DFT results

Cd7S5Se2 (I-4m2) / rSCAN / calculated smallest direct gap 1.331 eV
wurtzite CuI (P63mc), +1.6% uniaxial strain along [0001], other dimensions held / GGA-PBE / calculated smallest direct gap 1.097 eV; vs measured: unstrained CuI (F-43m): band gap = 3.0 eV
Cs2LiScCl6 (R-3m) / GGA-PBE / calculated smallest direct gap 3.779 eV
ordered ZnS0.8Se0.2 (R3m), uniaxial strain ε = -2% along [0001] / PBE+D3 / calculated smallest direct gap 2.099 eV
WMo3Te8 (Pmm2), -0.5% uniaxial strain along [100] / HSE06@PBE / calculated smallest direct gap 1.281 eV
tetragonal perovskite PbTiO3, uniaxial strain ε = -3% along [100] / HSE / calculated smallest direct gap 3.672 eV
NaBiZr2O6 (R3), +1% biaxial strain in the (10-10) plane / HSE06@PBE / calculated smallest direct gap 4.636 eV
Cs4TiGeCl12 (R-3m), under 8 GPa pressure / HSE03 / calculated smallest direct gap 3.134 eV
GeSi7 (Amm2), +1% biaxial strain in the (100) plane / PBE0 / calculated smallest direct gap 1.869 eV
ZrO2 (P42/nmc), +2.4% biaxial strain in the (001) plane / HSE06@PBE / calculated smallest direct gap 5.695 eV; vs measured: ZrO2 (tetragonal, P42/nmc): smallest direct gap = 5.87 eV (film, nanostructure, 5 nm layers in Al2O3 nanolaminate, Al2O3 absorption subtracted, optical transmission and reflection)
InGa2AlO6 (R3), -0.5% (0001) biaxial strain / PBE0@PBE / calculated smallest direct gap 4.872 eV
matlockite-type SrFCl (P4/nmm) / GGA-PBE / calculated smallest direct gap 5.955 eV